When aqueous Al-N scission with HCl as the etching species (Al(OH)$_2$(H$_2$O)-NH$_2$ cluster for AlN) (3 further explicit waters, etchant at 1 mol/L, its parts already together, a path on which the metal first binds the new group) is calculated with B3LYP-D4/C-PCM (remark: this method missed its lab check; the metal has fewer neighbors than in many solids, so may react far more easily than its film; the metal may hold too few waters; ωB97M-V's barriers on metals are below measured ones), the Gibbs free energy increase at 25 °C between the two points that define the ωB97M-V barrier is 42.2 kJ mol⁻¹.